Simulation summary

With DFT-HSE06, we obtain for InGaAs2 (P3m1) (3 + 3 superlattice) a volume of 25.6 Å³ per atom.